First-principles data

| Formula | Space group | Method | Absorption of a small sphere in water (400 to 700 nm) [μm²/μm³] | Absorption of a small sphere in water (700 to 1350 nm) [μm²/μm³] |
|---|---|---|---|---|
| Ag$_5$Ga$_2$ | C2/c | r2SCAN | 16 | 2.6 |